We ran r2SCAN+rVV10 on orthorhombic RbLiLa2Se4 (Cmcm, #63) and found that its largest phonon frequency in the Brillouin zone is 394 1/cm, its phonon band center is 140 1/cm, its first-moment Debye temperature is 268 K, its largest frequency gap in the phonon band structure is 104 1/cm, its zero-point energy is 26.0 meV atom⁻¹ and its specific heat cv at 298 K is 0.277 J g⁻¹ K⁻¹.
When SrAuCrTe3 (P21/m) is calculated with r2SCAN+rVV10 (remark: may be too low, without LO-TO splitting), the largest phonon frequency in the Brillouin zone is 218 1/cm.
We ran r2SCAN+rVV10 on rhombohedral Sb8Te9 (R-3m, #166) (remark: may be too low, without LO-TO splitting) and found that its largest phonon frequency in the Brillouin zone is 179 1/cm.
When rhombohedral Sr4RuO6 (R-3c, #167) is calculated with DFT-r2SCAN, the largest phonon frequency in the Brillouin zone is 581 1/cm, the phonon band center is 275 1/cm, the first-moment Debye temperature is 527 K, the largest frequency gap in the phonon band structure is 0 1/cm, the zero-point energy is 51.1 meV atom⁻¹ and the specific heat cv at 298 K is 0.424 J g⁻¹ K⁻¹.
We ran DFT-r2SCAN on orthorhombic Pd2Al (Pnma, #62) and found that its largest phonon frequency in the Brillouin zone is 322 1/cm, its phonon band center is 178 1/cm, its first-moment Debye temperature is 341 K, its largest frequency gap in the phonon band structure is 46 1/cm, its zero-point energy is 33.0 meV atom⁻¹ and its specific heat cv at 298 K is 0.291 J g⁻¹ K⁻¹.
We ran r2SCAN+U on manganoblödite (Na2Mn(SO4)2·4H2O) and found that its largest phonon frequency in the Brillouin zone is 3539 1/cm, its highest long-wavelength LO phonon frequency ωLO is 3539 1/cm, its phonon band center is 842 1/cm, its first-moment Debye temperature is 1616 K, its largest frequency gap in the phonon band structure is 1637 1/cm and its zero-point energy is 156.7 meV atom⁻¹.
We ran DFT-r2SCAN on tetragonal Ca122 (CaFe2As2) (I4/mmm, #139) and found that its largest phonon frequency in the Brillouin zone is 286 1/cm, its phonon band center is 166 1/cm, its first-moment Debye temperature is 318 K, its largest frequency gap in the phonon band structure is 0 1/cm, its zero-point energy is 30.8 meV atom⁻¹ and its specific heat cv at 298 K is 0.389 J g⁻¹ K⁻¹. In experiments on CaFe2As2 (I4/mmm), the Debye temperature is 267 K (single crystal, calorimetric, relaxation calorimetry).
We ran DFT-r2SCAN on Sr2ZrIrO6 (I4/m) (remark: has imaginary modes; may be too low, without LO-TO splitting) and found that its largest phonon frequency in the Brillouin zone is 817 1/cm.
When trigonal Cd3PCl3 (P-3m1, #164) is calculated with r2SCAN+rVV10, the largest phonon frequency in the Brillouin zone is 395 1/cm, the highest long-wavelength LO phonon frequency ωLO is 395 1/cm, the phonon band center is 148 1/cm, the first-moment Debye temperature is 284 K, the largest frequency gap in the phonon band structure is 57 1/cm and the zero-point energy is 27.5 meV atom⁻¹.
When trigonal Pd2Ga2Al (P-3m1, #164) is calculated with DFT-r2SCAN, the largest phonon frequency in the Brillouin zone is 327 1/cm, the phonon band center is 163 1/cm, the first-moment Debye temperature is 312 K, the largest frequency gap in the phonon band structure is 71 1/cm, the zero-point energy is 30.2 meV atom⁻¹ and the specific heat cv at 298 K is 0.310 J g⁻¹ K⁻¹.
We ran r2SCAN+rVV10 on tetragonal MgGa2Te4 (I422, #97) (remark: has imaginary modes; may be too low, without LO-TO splitting) and found that its largest phonon frequency in the Brillouin zone is 245 1/cm.
We ran DFT-r2SCAN on tetragonal La2ZnTi2O8 (P-4m2, #115) and found that its largest phonon frequency in the Brillouin zone is 846 1/cm, its phonon band center is 333 1/cm, its first-moment Debye temperature is 640 K, its largest frequency gap in the phonon band structure is 0 1/cm, its zero-point energy is 62.0 meV atom⁻¹ and its specific heat cv at 298 K is 0.451 J g⁻¹ K⁻¹.
When orthorhombic WOF3 (P212121, #19) is calculated with r2SCAN+U, the largest phonon frequency in the Brillouin zone is 938 1/cm, the highest long-wavelength LO phonon frequency ωLO is 938 1/cm, the phonon band center is 329 1/cm, the first-moment Debye temperature is 631 K, the largest frequency gap in the phonon band structure is 83 1/cm and the zero-point energy is 61.2 meV atom⁻¹.
When monoclinic Cu3(OH)2F4 (P21/c, #14) is calculated with DFT-r2SCAN, the largest phonon frequency in the Brillouin zone is 3413 1/cm, the highest long-wavelength LO phonon frequency ωLO is 3413 1/cm, the phonon band center is 552 1/cm, the first-moment Debye temperature is 1060 K, the largest frequency gap in the phonon band structure is 2269 1/cm and the zero-point energy is 102.7 meV atom⁻¹.
When Sc4Ir7Ge6 (Im-3m) is calculated with DFT-r2SCAN, the largest phonon frequency in the Brillouin zone is 288 1/cm, the phonon band center is 169 1/cm, the first-moment Debye temperature is 324 K, the largest frequency gap in the phonon band structure is 0 1/cm, the zero-point energy is 31.4 meV atom⁻¹ and the specific heat cv at 298 K is 0.203 J g⁻¹ K⁻¹.
We ran DFT-r2SCAN on orthorhombic BaNi2P4 and found that its largest phonon frequency in the Brillouin zone is 457 1/cm, its phonon band center is 240 1/cm, its first-moment Debye temperature is 460 K, its largest frequency gap in the phonon band structure is 11 1/cm, its zero-point energy is 44.6 meV atom⁻¹ and its specific heat cv at 298 K is 0.406 J g⁻¹ K⁻¹.